Computed values

Within r²SCAN, Cd₂P₃SbSn₂ [C2] is found to have an E_form of -0.13 eV/atom.